First-principles data

In-Ga-Zn oxide (amorphous, 3:1:2 metal atomic ratio), O atom (bonded to 1 In, 2 Ga and 1 Zn; 3.07 Å from the defect) at interstitial H (charge -1; as a hydroxyl; nearest metals Ga at 2.4 Å, In at 2.6 Å, Zn at 2.7 Å, In at 2.7 Å and In at 2.9 Å) by DFT-r2SCAN (remark: not checked against measurements; a learned potential made the glass; metals trap two of the electrons, and in HSE06 such forms are almost never as stable as charge +1; includes a lasting rearrangement of the glass; without the cell's charged background, about 0.2 eV higher per unit of positive charge; with the core hole its sign may differ) → O 1s binding energy shift without final-state effects, relative to the O average in the defect-free film 0.20 eV, O 1s binding energy shift in the initial-state approximation, relative to the same atom without the defect -0.13 eV
Ir (Fm-3m), interstitial P, most stable site, P next to 6 Ir, P taken from PH3 with release of H2 by DFT-r2SCAN (remark: not checked against measurements; the small cell strains the interstitial, raising its energy) → E_sol (no ZPE) 3.30 eV, heat of solution with zero-point correction 3.15 eV
heavily nitrogen-doped 3C-SiC (F-43m) with 1.56% silicon-site substitution (7.6×10²⁰ cm⁻³), neutral dopant in a 3m configuration, repeated periodically, cell clamped at the dopant-free r2SCAN lattice by DFT-r2SCAN (remark: not checked against measurements) → mean NN distance dNN of N 1.808 angstrom, minimum nearest-neighbor bond length d_min of N 1.601 angstrom, largest distance from N to a nearest neighbor 2.428 angstrom, off-centre displacement of nitrogen 0.33 angstrom, magnetic moment per dopant atom 1 Bohr magnetons, average bond length of the replaced host atom before doping 1.887 angstrom
unsupported 8-cation-layer HfO₂ (112) slab cleaved from the tetragonal P42/nmc phase, each surface loses 2 O per 36 Å² cell and gains 2 F per O lost, hkl referred to a 3.6 × 3.6 × 5.2 Å cell by PBEsol on r2SCAN+rVV10 geometries (remark: not checked against measurements; it may have no barrier to the lower form; only metastable) → surface energy (mean of both faces, relative to the crystal and free HF and H2O at 0 K) -0.55 J m-2, ΔE vs. bulk m-phase (P21/c) and free HF and H₂O at 0 K -22.5 meV per cation, total-energy change per oxygen atom of the bare film replaced by 2 F, with uptake of HF and release of H₂O (exothermic if negative) -2.563 eV, absolute electrostatic potential energy difference between the vacuum regions on either side of the slab 0.03 eV
hexagonal AlN (#186), wurtzite phase, under pure shear stress on the (0001) plane in the [11̄00] direction by DFT-r2SCAN → elastic strain energy per atom at a shear strain of 1.4% 0.8 meV per atom, elastic strain energy per atom at a shear strain of 3.5% 4.9 meV per atom, elastic strain energy per atom at a shear strain of 7% 19.4 meV per atom, elastic strain energy per atom at a shear strain of 10.5% 42.9 meV per atom, elastic strain energy per atom at a shear strain of 14% 74.4 meV per atom, elastic strain energy per atom at a shear strain of 17.5% 112.9 meV per atom
gas-phase reaction MoH2Cp2 + B(OH)(OSiH3)2 → MoH(OB(OSiH3)2)Cp2 + H2, second reactant: a molecular model of boron's hydroxyl; surface modeled: silica by ωB97X-D3(BJ) → entropy of reaction at 298 K and 1 bar -65.8 J/(mol K), change in zero-point energy on reaction -17.9 kJ/mol
gaseous AsH2(OMe), name: methoxyarsine by binary-encounter-Bethe (BEB) theory on Hartree-Fock orbitals with an ωB97M-V threshold (remark: not checked against measurements) → electron-impact total ionization cross section (TICS) at 100 eV 8.29 Å², electron-impact total ionization cross section (TICS) at 200 eV 6.56 Å², electron-impact total ionization cross section (TICS) at 500 eV 3.84 Å², electron-impact total ionization cross section (TICS) at 1000 eV 2.33 Å²
amorphous gallium zinc oxide (Ga:Zn = 1:1 in atomic ratio) with interstitial oxygen, site forming a peroxide in charge state 0, one O bonded to Ga (1.91 Å) and Zn (2.00 Å), the other to Ga (1.89 Å) and Zn (2.32 Å), Fermi level at the CBM, relative to ½O₂ by DFT-HSE06 (remark: a learned potential made the glass; not checked against measurements, and a related check on crystals missed; one site in one model) → ΔEf (charge 0) 0.94 eV, ΔEf (charge -2) -2.02 eV